Simulation summary

Within HSE06 on r²SCAN geometries, an O atom (bonded to 2 In and 1 Ga; 3.31 Å from the defect) at an O vacancy holding one H (charge -1; as H on metal; the missing O was bonded to 2 In and 1 Ga; nearest metals In at 1.9 Å, In at 1.9 Å, Ga at 1.9 Å, In at 3.3 Å and Ga at 3.5 Å) in amorphous indium gallium oxide with an atomic In:Ga ratio of 1:2 (remark: such values missed their lab check; a learned potential made the glass; metals trap two of the electrons, and in HSE06 such forms are almost never as stable as charge +1) is found to have a ¹⁷O QCC (C_Q) of 6.18 MHz.
An O atom (bonded to 3 In and 1 Zn; 2.61 Å from the defect) at interstitial H (charge -1; as H on metal; nearest metals Zn at 1.7 Å, In at 2.1 Å, In at 2.2 Å, In at 3.0 Å and In at 3.0 Å) in amorphous indium zinc oxide with an atomic In:Zn ratio of 2:1 was studied in HSE06 on r²SCAN geometries (remark: such values missed their lab check; a learned potential made the glass; usually not the lowest form at this charge), where its ¹⁷O QCC (C_Q) equals -3.27 MHz.
Within LAK on r²SCAN geometries, an O atom (bonded to 3 In and 1 Zn; 3.79 Å from the defect) at interstitial H (charge +1; as a hydroxyl; nearest metals Zn at 2.4 Å, Zn at 2.5 Å, In at 2.6 Å, Ga at 2.6 Å and Ga at 2.8 Å) in amorphous 4:1:1 indium-gallium-zinc oxide (remark: such values missed their lab check; a learned potential made the glass) is found to have a ¹⁷O QCC (C_Q) of 2.80 MHz.
Within r2SCAN, an O atom (bonded to 1 In and 3 Zn; 2.74 Å from the defect) at an O vacancy with one H 3.3 Å away (charge -1; as H on metal; the missing O was bonded to 2 In and 2 Zn; the metals nearest to the vacant site are In at 1.6 Å, Zn at 1.8 Å, Zn at 2.0 Å, Zn at 2.3 Å and Zn at 3.6 Å) in amorphous 5:1:6 indium-gallium-zinc oxide (remark: such values missed their lab check; a learned potential made the glass; it may ionize in a larger cell; metals trap two of the electrons, and in HSE06 such forms are almost never as stable as charge +1) is found to have a ¹⁷O QCC (C_Q) of -4.72 MHz and an electric field gradient asymmetry parameter of 0.59.
Within HSE06 on r²SCAN geometries, an O atom (bonded to 4 Zn at 1.92 to 2.04 Å) in amorphous gallium zinc oxide with an atomic Ga:Zn ratio of 1:5 (sample 5, generated by quenching, no defect introduced) (remark: such values missed their lab check; a learned potential made the glass) is found to have a ¹⁷O QCC (C_Q) of 3.01 MHz.
An O atom (bonded to 3 In; 3.32 Å from the defect) at an O vacancy with one H 2.3 Å away (charge -1; as H on metal; the missing O was bonded to 1 In and 3 Zn; the metals nearest to the vacant site are In at 1.9 Å, Zn at 2.0 Å, Zn at 2.2 Å, Zn at 2.2 Å and In at 3.0 Å) in amorphous In-Zn oxide (In:Zn = 1:1) was studied in LAK on r²SCAN geometries (remark: such values missed their lab check; a learned potential made the glass; it may ionize in a larger cell; metals trap two of the electrons, and in HSE06 such forms are almost never as stable as charge +1), where its ¹⁷O QCC (C_Q) equals 2.54 MHz.
Within HSE06 on r²SCAN geometries, an O atom (bonded to 4 In; 2.56 Å from the defect) at an O vacancy (charge +2; the missing O was bonded to 3 In; nearest metals In at 2.2 Å, In at 2.4 Å, In at 2.6 Å, In at 3.0 Å and In at 3.4 Å) in amorphous In2O3 (remark: such values missed their lab check; a learned potential made the glass) is found to have a ¹⁷O QCC (C_Q) of 1.75 MHz.
Within HSE06 on r²SCAN geometries, an O atom (bonded to 2 Ga and 1 Zn; 3.85 Å from the defect) at interstitial H (charge -1; as a hydroxyl; nearest metals Ga at 2.4 Å, Zn at 2.4 Å, In at 2.5 Å, In at 2.8 Å and Ga at 3.3 Å) in InGaZnO4 quenched into the amorphous state at 3 K ps⁻¹ (remark: such values missed their lab check; a learned potential made the glass; it may ionize in a larger cell; metals trap two of the electrons, and in HSE06 such forms are almost never as stable as charge +1; includes a lasting rearrangement of the glass; the sign means little, as η is near 1) is found to have a ¹⁷O QCC (C_Q) of -5.55 MHz.
Within LAK on r²SCAN geometries, an O atom (bonded to 3 In and 1 Zn; 2.69 Å from the defect) at interstitial H (charge -1; as H on metal; nearest metals In at 1.9 Å, In at 2.0 Å, Zn at 2.7 Å, In at 3.2 Å and In at 3.4 Å) in amorphous indium zinc oxide with an atomic In:Zn ratio of 5:1 (remark: such values missed their lab check; a learned potential made the glass; usually not the lowest form at this charge; the sign means little, as η is near 1) is found to have a ¹⁷O QCC (C_Q) of -1.86 MHz.
Within HSE06 on r²SCAN geometries, an O atom (bonded to 2 In and 2 Ga; 3.39 Å from the defect) at interstitial H (charge -1; as a hydroxyl; nearest metals Zn at 2.4 Å, Ga at 2.4 Å, Ga at 2.5 Å, Ga at 2.7 Å and In at 2.9 Å) in amorphous 3:2:1 indium-gallium-zinc oxide (remark: such values missed their lab check; a learned potential made the glass; metals trap two of the electrons, and in HSE06 such forms are almost never as stable as charge +1; includes a lasting rearrangement of the glass) is found to have a ¹⁷O QCC (C_Q) of -3.13 MHz.
An O atom (bonded to 1 In and 2 Ga; 2.90 Å from the defect) at an O vacancy with one H 2.5 Å away (charge +1; as H on metal; the missing O was bonded to 3 Ga; the metals nearest to the vacant site are Ga at 1.8 Å, Ga at 2.2 Å, Ga at 2.3 Å, Zn at 2.8 Å and Ga at 3.1 Å) in amorphous 1:4:1 indium-gallium-zinc oxide was studied in LAK on r²SCAN geometries (remark: such values missed their lab check; a learned potential made the glass), where its ¹⁷O QCC (C_Q) equals -4.94 MHz.
Within HSE06 on r²SCAN geometries, an O atom (bonded to 1 In and 3 Ga; to 1 In and 2 Ga without the defect; 2.55 Å from the defect) at an O vacancy holding two H (charge +2; as one H on metal and a hydroxyl; the missing O was bonded to 1 In, 1 Ga and 1 Zn; nearest metals Zn at 1.9 Å, Ga at 2.1 Å, In at 2.9 Å, Ga at 3.3 Å and Ga at 3.3 Å) in amorphous 1:2:1 indium-gallium-zinc oxide (remark: such values missed their lab check; a learned potential made the glass) is found to have a ¹⁷O QCC (C_Q) of 3.63 MHz.